Formula & Theory & Remark & Effective mass of electrons [m0] \\
\hline
lithium niobate-type MgO3Ti & r2SCAN & doubtful & 1.92 \\